First-principles data

Al2 Li2 S3 Se1 (C2)
functional: revTPSS
remark: doubtful: it includes the strain energy of another functional's geometry
E_mix (ref. LiAlS2 and LiAlSe2, both I-42d): 3.532 meV per atom